First-principles data

With HISS, we obtain for a (001) thin film of CaSn2Te3 (film thickness ~13 Å, {110}-oriented with respect to the parent cubic axes, S in place of the outermost Te) a calculated minimum direct band gap of 1.218 eV.